First-principles data

the Bethe-Salpeter equation (on r²SCAN's bands, from HSE06's gap) predicts that CsTlSiS3 (C2/m) (gap: HSE06) has an excitation energy of the lowest bright exciton (using the HSE06 band gap) of 3.22 eV.

the Bethe-Salpeter equation (on r²SCAN's bands, from HSE06's gap) predicts that Pb2OF2 (P4_2/nmc) (gap: HSE06) has an excitation energy of the lowest bright exciton (using the HSE06 band gap) of 3.64 eV.

the Bethe-Salpeter equation (on r²SCAN's bands, from HSE06's gap) gives Pb(BF4)Cl (Pmn2_1) (gap: HSE06) an excitation energy of the lowest bright exciton (using the HSE06 band gap) of 4.84 eV.

the Bethe-Salpeter equation (on r²SCAN's bands, from HSE06's gap) predicts that MgAl2O4 spinel (Fd-3m) (gap: HSE06) has an excitation energy of the lowest bright exciton (using the HSE06 band gap) of 6.59 eV.